Simulation summary

1. orthorhombic La4Ga9Ge (Amm2, no. 38): DFT (r2SCAN) theoretical density 6.67 g/cm^3, decomposition energy (negative if stable) 0 meV per atom, E_coh per atom 3.98 eV per atom, DOS at the Fermi level 0.21 per eV per atom
2. orthorhombic CoO2H (P212121, no. 19): r2SCAN+rVV10 theoretical density 5.67 g/cm^3, E_coh per atom 4.54 eV per atom; vs expt.: CoO2H (NaHF2 type, R-3m): density = 4.92 g/cm³ (X-ray density, X-ray powder diffraction)
3. triclinic (ClO2F)2(Cl2)(ClF3)2 (P-1, no. 2): r2SCAN+rVV10 theoretical density 2.29 g/cm^3, decomposition energy (negative if stable) 15 meV per atom, E_coh per atom 1.94 eV per atom
4. rhombohedral Tl2AgGaF6 (R-3m, no. 166): DFT (r2SCAN) theoretical density 6.91 g/cm^3, decomposition energy (negative if stable) 29 meV per atom, E_coh per atom 3.72 eV per atom
5. tetragonal MnGa2S4 (I-4, no. 82): DFT (r2SCAN) theoretical density 3.50 g/cm^3, decomposition energy (negative if stable) -17 meV per atom, E_coh per atom 3.88 eV per atom; vs expt.: MnGa2S4 (α, C2/c): density = 3.6 g/cm³ (X-ray density)
6. cubic TiMn (Pm-3m, no. 221): DFT (PBE) theoretical density 6.37 g/cm^3, decomposition energy (negative if stable) -32 meV per atom, E_coh per atom 4.83 eV per atom, DOS at the Fermi level 1.05 per eV per atom
7. AgP4I (P-1): DFT (r2SCAN) theoretical density 4.06 g/cm^3, E_coh per atom 3.03 eV per atom
8. monoclinic La2NiTcO6 (P21/c, no. 14): r2SCAN+U theoretical density 7.06 g/cm^3, decomposition energy (negative if stable) 19 meV per atom
9. rhombohedral SmOCl (R-3m, no. 166): r2SCAN+rVV10 theoretical density 5.47 g/cm^3, decomposition energy (negative if stable) 64 meV per atom
10. tetragonal FrRbAl2F8 (P4/mmm, no. 123): DFT (r2SCAN) theoretical density 4.76 g/cm^3, decomposition energy (negative if stable) 52 meV per atom
11. KMn2CuP2 (P4/nmm): DFT (r2SCAN) theoretical density 4.10 g/cm^3, decomposition energy (negative if stable) -19 meV per atom, E_coh per atom 3.51 eV per atom
12. hexagonal YAuAl (P-62m, no. 189): DFT (r2SCAN) theoretical density 8.32 g/cm^3, decomposition energy (negative if stable) 12 meV per atom, E_coh per atom 4.58 eV per atom, DOS at the Fermi level 0.52 per eV per atom
13. NaFe2OsO6 (R3): DFT (r2SCAN) theoretical density 6.60 g/cm^3, decomposition energy (negative if stable) 60 meV per atom, E_coh per atom 5.06 eV per atom
14. orthorhombic GeHCl3 (Pnma, no. 62): r2SCAN+rVV10 theoretical density 2.51 g/cm^3, decomposition energy (negative if stable) -7 meV per atom, E_coh per atom 2.94 eV per atom
15. monoclinic CaFe2SnO6 (C2/c, no. 15): DFT (r2SCAN) theoretical density 4.79 g/cm^3, E_coh per atom 5.25 eV per atom
16. Mn(TeO3)2 (P21/c): DFT (PBE) theoretical density 4.87 g/cm^3, decomposition energy (negative if stable) -13 meV per atom, E_coh per atom 4.28 eV per atom
17. α-ZrNCl (Pmmn, no. 59): r2SCAN+rVV10 theoretical density 3.96 g/cm^3, decomposition energy (negative if stable) 59 meV per atom, E_coh per atom 6.16 eV per atom
18. triclinic FeV2SbO8 (P1, no. 1): r2SCAN+U theoretical density 5.44 g/cm^3, decomposition energy (negative if stable) 20 meV per atom
19. C3H7O3Br (P1): r2SCAN+rVV10 theoretical density 1.89 g/cm^3, decomposition energy (negative if stable) 368 meV per atom, E_coh per atom 3.94 eV per atom
20. triclinic MnCrOF5 (P1, no. 1): r2SCAN+rVV10 theoretical density 4.04 g/cm^3, decomposition energy (negative if stable) 57 meV per atom, E_coh per atom 4.54 eV per atom
21. trigonal CaMnTeO6 (P312, no. 149): DFT (r2SCAN) theoretical density 4.75 g/cm^3, decomposition energy (negative if stable) -63 meV per atom, E_coh per atom 4.78 eV per atom
22. orthorhombic PdPtS2 (Pmmm, no. 47): DFT (r2SCAN) theoretical density 8.08 g/cm^3, decomposition energy (negative if stable) 3 meV per atom, E_coh per atom 4.43 eV per atom
23. triclinic Ba3MoO6 (P-1, no. 2): DFT (r2SCAN) theoretical density 6.03 g/cm^3, decomposition energy (negative if stable) 28 meV per atom, E_coh per atom 5.66 eV per atom
24. orthorhombic La5Mg3 (Cmmm, no. 65): DFT (PBE) theoretical density 4.85 g/cm^3, decomposition energy (negative if stable) 55 meV per atom, E_coh per atom 3.24 eV per atom, DOS at the Fermi level 1.43 per eV per atom
25. chalcopyrite MnSiP2: r2SCAN+rVV10 theoretical density 3.10 g/cm^3, decomposition energy (negative if stable) 2 meV per atom, E_coh per atom 4.22 eV per atom
26. orthorhombic LuB2C (Pbam, no. 55): DFT (r2SCAN) theoretical density 8.59 g/cm^3, decomposition energy (negative if stable) -15 meV per atom, E_coh per atom 6.71 eV per atom, DOS at the Fermi level 0.18 per eV per atom
27. La2PtSi2 (Immm): DFT (r2SCAN) theoretical density 7.61 g/cm^3, decomposition energy (negative if stable) 80 meV per atom, E_coh per atom 5.58 eV per atom, DOS at the Fermi level 0.84 per eV per atom
28. monoclinic BiMnSe2Br (C2/m, no. 12): r2SCAN+rVV10 theoretical density 6.50 g/cm^3, E_coh per atom 3.36 eV per atom
29. orthorhombic ThRhAl2 (Cmcm, no. 63): DFT (r2SCAN) theoretical density 8.20 g/cm^3, decomposition energy (negative if stable) 44 meV per atom, E_coh per atom 5.45 eV per atom, DOS at the Fermi level 0.62 per eV per atom
30. monoclinic SnWO4 (C2/c, no. 15): DFT (r2SCAN) theoretical density 6.82 g/cm^3, decomposition energy (negative if stable) 74 meV per atom, E_coh per atom 5.71 eV per atom
31. orthorhombic Cs2MnGeF6 (Amm2, no. 38): r2SCAN+rVV10 theoretical density 4.85 g/cm^3, decomposition energy (negative if stable) 88 meV per atom, E_coh per atom 4.25 eV per atom
32. hexagonal TbLuCl6 (P-6, no. 174): vdW-DF-cx theoretical density 4.99 g/cm^3, decomposition energy (negative if stable) 24 meV per atom